{"formula": "Lu2PdPt", "sg": "Fm-3m", "xc": "r²SCAN", "density [g/cm³]": 13.67, "energy above competing phases [meV/atom]": 12, "cohesive energy [eV/atom]": 5.77, "states at Fermi level [per eV per atom]": 0.50}
{"formula": "NaLi(N3)2", "sg": "P-4, tetragonal", "xc": "r²SCAN", "density [g/cm³]": 1.76, "energy above competing phases [meV/atom]": 74, "cohesive energy [eV/atom]": 4.02}
{"formula": "6R-CaGe2", "xc": "rev-vdW-DF2", "density [g/cm³]": 4.38, "energy above competing phases [meV/atom]": -44, "states at Fermi level [per eV per atom]": 0.12}
{"formula": "CaRhN", "sg": "P42/mmc, tetragonal", "xc": "r²SCAN", "density [g/cm³]": 5.39, "energy above competing phases [meV/atom]": -107, "cohesive energy [eV/atom]": 4.82, "states at Fermi level [per eV per atom]": 0.42}
{"formula": "CaPt2B2", "sg": "C2/m", "xc": "PBEsol", "density [g/cm³]": 8.91, "states at Fermi level [per eV per atom]": 0.21}
{"formula": "CsBiF4", "sg": "P21, monoclinic", "xc": "rev-vdW-DF2", "density [g/cm³]": 5.53}
{"formula": "scheelite-type CaZnF4", "xc": "r²SCAN", "density [g/cm³]": 3.97, "energy above competing phases [meV/atom]": 13, "cohesive energy [eV/atom]": 4.58}
{"formula": "LiAl(TeO3)2", "sg": "P21", "xc": "r²SCAN", "density [g/cm³]": 4.90, "energy above competing phases [meV/atom]": 20, "cohesive energy [eV/atom]": 4.50}
{"formula": "Sc2CCl2", "sg": "R-3m, rhombohedral", "xc": "vdW-DF3-opt2", "density [g/cm³]": 3.23, "energy above competing phases [meV/atom]": -82}
{"formula": "RePt", "sg": "P4/mmm, tetragonal", "xc": "r²SCAN", "density [g/cm³]": 21.40, "cohesive energy [eV/atom]": 6.58, "states at Fermi level [per eV per atom]": 0.987}
{"formula": "CaGaAsF", "sg": "R-3m, rhombohedral", "xc": "r²SCAN", "density [g/cm³]": 4.37, "energy above competing phases [meV/atom]": 26, "cohesive energy [eV/atom]": 4.22}
{"formula": "NaAsF6", "sg": "Fm-3m, cubic", "xc": "r²SCAN", "density [g/cm³]": 2.74, "energy above competing phases [meV/atom]": 10, "cohesive energy [eV/atom]": 3.73}
{"formula": "CaNb2O3(PO4)2", "sg": "C2/c, monoclinic", "xc": "r²SCAN", "density [g/cm³]": 3.65, "energy above competing phases [meV/atom]": -9, "cohesive energy [eV/atom]": 6.17}
{"formula": "LiCaF3", "sg": "Pm-3m, cubic", "xc": "r²SCAN", "density [g/cm³]": 3.42, "energy above competing phases [meV/atom]": 158, "cohesive energy [eV/atom]": 4.92}
{"formula": "Pb3SnS3I2", "sg": "P3m1, trigonal", "xc": "r2SCAN+rVV10", "density [g/cm³]": 6.61}
{"formula": "Lu2Ir2Be", "sg": "Immm, orthorhombic", "xc": "PBEsol", "density [g/cm³]": 14.20, "states at Fermi level [per eV per atom]": 0.37}
{"formula": "TmPS", "sg": "Pnma", "xc": "r²SCAN", "density [g/cm³]": 6.75, "energy above competing phases [meV/atom]": -34}
{"formula": "Na32PdO15", "sg": "P4/mmm", "xc": "r²SCAN", "density [g/cm³]": 2.58, "energy above competing phases [meV/atom]": 47, "cohesive energy [eV/atom]": 2.92}
{"formula": "Tl2ReNCl4", "sg": "P4mm, tetragonal", "xc": "r²SCAN", "density [g/cm³]": 5.70, "energy above competing phases [meV/atom]": 76, "cohesive energy [eV/atom]": 3.54}
{"formula": "montroydite (HgO)", "experiment": "density 11.23 g/cm³ (montroydite, specific gravity)", "xc": "r²SCAN", "density [g/cm³]": 10.78, "energy above competing phases [meV/atom]": -350}
{"formula": "β-VO(PO4)", "xc": "r²SCAN", "density [g/cm³]": 3.27, "energy above competing phases [meV/atom]": 15, "cohesive energy [eV/atom]": 5.60}
{"formula": "Hf2InB2", "sg": "P-6m2, hexagonal", "xc": "r²SCAN", "density [g/cm³]": 11.12, "energy above competing phases [meV/atom]": -36, "cohesive energy [eV/atom]": 6.28, "states at Fermi level [per eV per atom]": 0.23}
{"formula": "CsLiS", "sg": "P4/nmm, tetragonal", "xc": "r²SCAN", "density [g/cm³]": 3.65, "energy above competing phases [meV/atom]": -12, "cohesive energy [eV/atom]": 3.12}
{"formula": "LaB3N4", "sg": "P-62c, hexagonal", "xc": "r²SCAN", "density [g/cm³]": 5.14, "energy above competing phases [meV/atom]": 117, "cohesive energy [eV/atom]": 6.56}
{"formula": "PrB2C2", "sg": "P4/mbm, tetragonal", "xc": "r2SCAN+rVV10", "density [g/cm³]": 5.51, "energy above competing phases [meV/atom]": -105, "states at Fermi level [per eV per atom]": 0.19}
{"formula": "PbNbS2", "sg": "P63/mmc, hexagonal", "xc": "r2SCAN+rVV10", "density [g/cm³]": 6.97, "energy above competing phases [meV/atom]": -32, "cohesive energy [eV/atom]": 5.07, "states at Fermi level [per eV per atom]": 0.27}
{"formula": "LiMgAuIn", "sg": "F-43m", "xc": "r²SCAN", "density [g/cm³]": 8.00, "energy above competing phases [meV/atom]": -13, "cohesive energy [eV/atom]": 2.78, "states at Fermi level [per eV per atom]": 0.22}
{"formula": "BeCdSi2As4", "sg": "I-4", "xc": "r2SCAN+rVV10", "density [g/cm³]": 4.68, "energy above competing phases [meV/atom]": 42, "cohesive energy [eV/atom]": 3.59}
{"formula": "MgRhH2", "sg": "P4/mmm, tetragonal", "xc": "r2SCAN+rVV10", "density [g/cm³]": 5.85, "energy above competing phases [meV/atom]": -12, "cohesive energy [eV/atom]": 3.48, "states at Fermi level [per eV per atom]": 0.14}
{"formula": "Pb(IO3)2", "sg": "Pbcn, orthorhombic", "experiment": "density 6.5 g/cm³ (orthorhombic, 298 K)", "xc": "r2SCAN+rVV10", "density [g/cm³]": 6.68, "cohesive energy [eV/atom]": 3.23}
{"formula": "Ti2GeSi3", "sg": "C2, monoclinic", "xc": "r²SCAN", "density [g/cm³]": 4.85, "energy above competing phases [meV/atom]": 67, "cohesive energy [eV/atom]": 5.01, "states at Fermi level [per eV per atom]": 0.36}
{"formula": "ZnGeSbP", "sg": "P2221, orthorhombic", "xc": "r2SCAN+rVV10", "density [g/cm³]": 5.13, "energy above competing phases [meV/atom]": 37, "cohesive energy [eV/atom]": 3.15}